Simulation summary

perovskite SrTiO3 with 4 Pb for Sr in 8 formula units (one quasi-random cell, stress-free, space group P42mc, pseudocubic axes a ≤ b ≤ c) was studied in PBEsol on r2SCAN+rVV10 geometries (remark: not checked against measurements), where its avg. Sr Born effective charge (BEC, aa component) equals 2.69 e, its average Born effective charge of Sr along the b axis equals 2.69 e, its ⟨Z*cc⟩ of Sr equals 2.65 e, its avg. Pb Born effective charge (BEC, aa component) equals 3.55 e, its average Born effective charge of Pb along the b axis equals 3.55 e and its ⟨Z*cc⟩ of Pb equals 3.60 e.
perovskite-phase SrTiO3 with Nd occupying 4 of the Sr sites and Al occupying 4 of the Ti sites in 8 formula units (single SQS, fully relaxed, space group Cc, pseudocubic a ≤ b ≤ c) was studied in PBEsol on r2SCAN+rVV10 geometries (remark: not checked against measurements), where its avg. Sr Born effective charge (BEC, aa component) equals 2.63 e, its average Born effective charge of Sr along the b axis equals 2.66 e, its ⟨Z*cc⟩ of Sr equals 2.66 e, its avg. Nd Born effective charge (BEC, aa component) equals 3.97 e, its average Born effective charge of Nd along the b axis equals 4.20 e and its ⟨Z*cc⟩ of Nd equals 4.20 e.